| formula | space group | theory | energy of mixing ΔE_mix (reference states: Al4P3As and Al4P3Sb, both in space group R3m) [meV atom⁻¹] |
|---|---|---|---|
| Al12P9SbAs2 | Cm, monoclinic | GFN1-xTB (tight binding) | -3.268 |